Computed values

DFT-HSE06 predicts that neutral lanthanum on the barium site (La(Ba)) in BaCa2LaNi (space group P4/mmm) (supercell size: 30 atoms, reference: pure elements) (remark: doubtful: it includes the strain energy of another functional's geometry) has a defect formation energy of 0.25 eV.
DFT-HSE06 gives a neutral phosphorus-site vacancy (V(P)) (site 6 of 6) in TaWMoP3 (space group Pmm2) (supercell size: 48 atoms, reference: pure elements) (remark: doubtful: it includes the strain energy of another functional's geometry) a defect formation energy of 4.00 eV.
PET-OMat-S (machine-learned potential) gives neutral sulfur on the mercury site (S(Hg)) in MgCd2HgS4 (space group P3m1) (supercell size: 32 atoms, reference: pure elements) a defect formation energy of 1.52 eV.
DFT-HSE06 gives a neutral Ti vacancy in Mg2HfTiN4 (space group P2/m) (32-atom cell, from the pure elements) (remark: doubtful: it includes the strain energy of another functional's geometry) a defect formation energy of 12.00 eV.
MACE-MPA-0 (machine-learned potential) predicts that a neutral palladium-site vacancy (V(Pd)) (site 2 of 3) in Sr2Pd4GeBi3 (space group P-4m2) (supercell size: 30 atoms, reference: pure elements) has a defect formation energy of 0.66 eV.
PET-OMAD-S (machine-learned potential) gives a neutral copper-site vacancy (V(Cu)) in CsCu4Se3 (space group P4/mmm) (supercell size: 32 atoms, reference: pure elements) a defect formation energy of 0.15 eV.
PBEsol+D3(BJ) predicts that neutral gallium on the indium site (Ga(In)) in InGa4BP6 (space group P3m1) (supercell size: 48 atoms, reference: pure elements) (remark: doubtful: it includes the strain energy of another functional's geometry) has a defect formation energy of -0.65 eV.
optPBE-vdW gives a neutral tin-site vacancy (V(Sn)) in Pd9AgSn2 (space group P4/mmm) (supercell size: 24 atoms, reference: pure elements) (remark: doubtful: it includes the strain energy of another functional's geometry) a defect formation energy of 2.81 eV.
r2SCAN+D4+SOC predicts that a neutral native bismuth interstitial (Bi(i)) in Cs4Ag2PBi (space group Amm2) (supercell size: 32 atoms, reference: pure elements) (remark: doubtful: it includes the strain energy of another functional's geometry) has a defect formation energy of 0.92 eV.
DFT-PBEsol predicts that a neutral In vacancy in InGaAl2P4 (space group P-4m2) (32-atom cell, from the pure elements) (remark: doubtful) has a defect formation energy of 4.18 eV.
DFT-r2SCAN predicts that neutral silver on the gallium site (Ag(Ga)) (next to 6 Ag and 6 Ga) in Ag6ZnGa5 (space group C2/m) (supercell size: 36 atoms, reference: pure elements) has a defect formation energy of -0.05 eV.
DFT-PBEsol predicts that a neutral Pd vacancy in Pd2AuZn6 (space group P-62m) (27-atom cell, from the pure elements) has a defect formation energy of 1.75 eV.
DFT-r2SCAN predicts that a neutral In-on-Al antisite (site 2 of 4) in In3GaAl4As8 (space group Pm) (32-atom cell, from the pure elements) has a defect formation energy of 0.51 eV.
MACE-MPA-0 (machine-learned potential) predicts that neutral nickel on the cobalt site (Ni(Co)) in CoNi2 (space group Immm) (supercell of 27 atoms, under nickel-rich conditions) has a defect formation energy of 0.01 eV.
DFT-HSE06 predicts that a neutral cobalt-site vacancy (V(Co)) in Ru2CoNiAl4 (space group P4/mmm) (supercell size: 32 atoms, reference: pure elements) (remark: doubtful: it includes the strain energy of another functional's geometry) has a defect formation energy of 2.04 eV.
MS1 gives a neutral silver-site vacancy (V(Ag)) in Y5Pd2Ag (space group Fmmm) (supercell size: 32 atoms, reference: pure elements) (remark: doubtful: it includes the strain energy of another functional's geometry) a defect formation energy of 1.77 eV.
TM predicts that a neutral Y vacancy (12-fold site) in Y5AgCu2 (space group I4/mcm) (32-atom cell, from the pure elements) (remark: doubtful: it includes the strain energy of another functional's geometry) has a defect formation energy of 2.23 eV.
MACE-MPA-0 (machine-learned potential) predicts that a neutral titanium-site vacancy (V(Ti)) in Zr2TiC3 (space group I4/mmm) (supercell size: 30 atoms, reference: pure elements) has a defect formation energy of 7.06 eV.
MACE-MPA-0 (machine-learned potential) gives a neutral Hg vacancy in AgHg2InS4 (space group I-42m) (32-atom cell, from the pure elements) a defect formation energy of 1.55 eV.
DFT-HSE06 predicts that a neutral hydrogen interstitial (H(i)) in Mg14ZnGa (space group P-6m2) (supercell size: 48 atoms, reference: pure elements) (remark: doubtful: it includes the strain energy of another functional's geometry) has a defect formation energy of 0.25 eV.
MACE-MPA-0 (machine-learned potential) predicts that a neutral Si-on-Ni antisite in Ca3Ni4Si4 (space group I-43m) (33-atom cell, from the pure elements) has a defect formation energy of 1.16 eV.
HSE06+D3(BJ) predicts that a neutral gallium-site vacancy (V(Ga)) (site 7 of 8) in Ga8Te4SeS3 (space group Pm) (supercell size: 32 atoms, reference: pure elements) (remark: doubtful: it includes the strain energy of another functional's geometry) has a defect formation energy of 2.43 eV.
r2SCAN+D3(BJ)-ATM predicts that neutral hafnium on the zirconium site (Hf(Zr)) (site 2 of 2) in Hf3Zr2SSe9 (space group P3m1) (supercell size: 45 atoms, reference: pure elements) has a defect formation energy of 0.07 eV.
DFT-HSE06 gives a neutral Ag vacancy (next to 9 Ag and 3 Cu) in Ag2Cu2Al3 (space group R3m) (28-atom cell, from the pure elements) (remark: doubtful: it includes the strain energy of another functional's geometry) a defect formation energy of 0.79 eV.
DFT-HSE06 predicts that neutral palladium on the selenium site (Pd(Se)) in Pd2Se3 (space group R-3c) (supercell of 30 atoms, under selenium-rich conditions) (remark: doubtful: it includes the strain energy of another functional's geometry) has a defect formation energy of 1.37 eV.
DFT-PBEsol predicts that a neutral lanthanum-site vacancy (V(La)) (next to 6 Se) in La3Se2S (space group P-3m1) (supercell size: 24 atoms, reference: pure elements) has a defect formation energy of 2.20 eV.
AM05 gives a neutral B interstitial in Zr2Co2Al (space group Immm) (30-atom cell, from the pure elements) (remark: doubtful: it includes the strain energy of another functional's geometry) a defect formation energy of -0.28 eV.
DFT-PBEsol gives a neutral Al-on-Mg antisite (site 3 of 3) in Mg3Al2GeO8 (space group Cm) (28-atom cell, from the pure elements) a defect formation energy of 0.53 eV.
SCAN+rVV10 predicts that a neutral Se vacancy (site 2 of 2) in InAlSe2 (space group R3m) (28-atom cell, from the pure elements) (remark: doubtful: it includes the strain energy of another functional's geometry) has a defect formation energy of 2.32 eV.
r2SCAN+SOC predicts that a neutral Ti-on-Bi antisite in Ti7Bi (space group I4/mmm) (32-atom cell, Bi-rich) (remark: doubtful: it includes the strain energy of another functional's geometry) has a defect formation energy of 0.83 eV.
TM gives neutral silver on the rhodium site (Ag(Rh)) in Rh2AgZn3 (space group P4/mmm) (supercell size: 24 atoms, reference: pure elements) (remark: doubtful: it includes the strain energy of another functional's geometry) a defect formation energy of 0.67 eV.
DFT-r2SCAN gives a neutral zinc-site vacancy (V(Zn)) in La2Zn2Al3 (space group P2_1/m) (supercell size: 28 atoms, reference: pure elements) a defect formation energy of 1.47 eV.